The reaction MoO2Cl2 → MoOCl2* + O* at a full inhibitor layer of butanethiol (bound by BuSH → C4H9S* + ½ H2; 6.1 per nm²), less one molecule per cell, on clean (110) facet of W (10 Pa gas pressure, 1.48 nm² cell) was studied in transition-state theory on rev-vdW-DF2//r2SCAN+rVV10 (remark: not checked against measurements; from a constrained structure, not a true saddle; the adsorbed precursor is ionized, so this holds only at about one per cell; the rate leaves out the wait in a deeper state, so may be far too fast; the reference layer relaxed to a lower form; the top may be a constrained point on the way into the layer; with estimated vibrations), where its log10 of the net rate per site in s⁻¹ at 250 °C, for this reaction in the absence of competing ones equals 3.1, its log10 of the net rate per site in s⁻¹ at 400 °C, for this reaction in the absence of competing ones equals 2.3 and its log10 of the net rate per site in s⁻¹ at 550 °C, for this reaction in the absence of competing ones equals 1.8.